Computed values

| compound | space group | system | theory | remark | result | lab value |
|---|---|---|---|---|---|---|
| NbV2MoO6 | R3 | - | PW91 | doubtful: it includes the strain energy of another functional's geometry | formation energy per atom -2.13 eV atom⁻¹ | - |
| SnSi5Ge6 | C2 | - | GFN1-xTB (tight binding) | - | conduction-band effective mass 0.34 m_0 | - |
| Sr3HfTiO7 | I4mm | +2% biaxial strain in the (110) plane | LAK | - | calculated E_gap 2.36 eV | - |
| B2 CoFe | Pm-3m | at 3 GPa | LDA (VWN) | - | density of states within about 0.2 eV of the Fermi energy 0.821 states/eV per atom; electron spin polarization in an energy window around E_F -67.43 %; largest atomic spin magnetic moment 2.642 μB | CoFe (CuZn type, Pm-3m) at ambient pressure: ordered moment = 3 μB (for Fe, ordered state) |